Calculated properties

We ran HSE06+D3(BJ) on AlSe2 (Pa-3, no. 205) (remark: doubtful: it includes the strain energy of another functional's geometry) and found that its relative energy vs. the P1 polymorph is 120.4 meV atom⁻¹.
When SeO2 (selenious anhydride) (P4_2/mnm, no. 136) is calculated with rev-vdW-DF2 (remark: doubtful), the relative energy vs. the P1 polymorph is 266.9 meV atom⁻¹.